{"compound": "amorphous In-Zn oxide (In:Zn = 5:1)", "system": "In atom (bonded to 6 O; 2.69 Å from the defect) at an O vacancy with one H 4.1 Å away (charge +1; as H on metal; the missing O was bonded to 4 In; the metals nearest to the vacant site are In at 2.2 Å, In at 2.3 Å, In at 2.5 Å, In at 2.7 Å and Zn at 2.9 Å)", "method": "HSE06 on r²SCAN geometries", "remark": "such values missed their lab check, which had only other elements; a learned potential made the glass; the sign means little, as η is near 1", "quadrupole coupling C_Q of ¹¹⁵In [MHz]": 129}
{"compound": "amorphous In-Ga-Zn oxide (In:Ga:Zn = 2:3:1)", "system": "In atom (bonded to 6 O at 2.09 to 2.32 Å), defect-free, quenched sample 3", "method": "r2SCAN meta-GGA", "remark": "such values missed their lab check, which had only other elements; a learned potential made the glass", "quadrupole coupling C_Q of ¹¹⁵In [MHz]": 187, "field-gradient asymmetry η": 0.19}